First-principles data

rock-salt sodium chloride (Fm$\bar{3}$m, cubic); PBE0; static ε$_r$: 6; vs experimental value: static permittivity 5.62 (293 K, at 2 MHz)